Computed values

MgTiFe₄ (F4̄3m) by r²SCAN (remark: doubtful) → a-axis lattice constant 6.889 Å
TaMoS₃Se (Cm), freestanding sheet, layer count 1 by r²SCAN+D3(BJ) → electronic density of states near the Fermi level (within about 0.2 eV) 0.473 states/eV per atom
Pt₂Ni₂GeSi (P4mm), Pd substituting for Ni (PdNi), on 1 of 8 sublattice sites by OFR2 → electronic density of states near the Fermi level (within about 0.4 eV) 0.218 states/eV per atom
Hf3ZrMn2 (P4/mmm), neutral Hf interstitial, 24-atom cell, from the pure elements by r²SCAN → defect formation energy 5.12 eV
(0001) Li₂ZnSi surface (P6₃/mmc), 16.3 Å thick layer by r²SCAN+D3(BJ) → electronic density of states near the Fermi level (within about 0.2 eV) 0.082 states/eV per atom
La₂Ni₄AlP₃ (P4̄m2), neutral P-site vacancy (VP) (4-fold site), 30-site supercell, all Δμ = 0 relative to the elemental phases by mBEEF (remark: doubtful: it includes the strain energy of another functional's geometry) → defect formation energy 3.31 eV
Ba₅Bi₂O₂ (P4/mmm), neutral Bi-site vacancy (VBi) (12-fold site), 36-site supercell, all Δμ = 0 relative to the elemental phases by r²SCAN → defect formation energy 3.77 eV
BeCd₂SeTe₂ (Imm2) by PET-OMat-S (machine-learned potential) → lowest zone-center optical phonon frequency (negative if imaginary) 36.27 cm^-1
AsS₂ (C2), freestanding sheet, layer count 1 by r²SCAN+D3(BJ)-ATM → computed smallest direct gap 2.769 eV
YScRhPt (P4mm), neutral Y on the Sc site (YSc), 32-atom simulation cell by PBEsol → electronic density of states near the Fermi level (within about 0.4 eV) 0.557 states/eV per atom
thortveitite-type In₂Ge₂O₇ (C2/m), Pt substituting for In (PtIn), on 1 of 6 sublattice sites by rev-vdW-DF2 (remark: doubtful) → computed max. energy gap near EF 0.876 eV; vs experimental value: undoped In2Ge2O7 (C2/m): band gap = 4.43 eV
LaPd4Al (Cmmm), Ba substituting for La, 1 in 6 by PBEsol → ΔE_sub 1.20 eV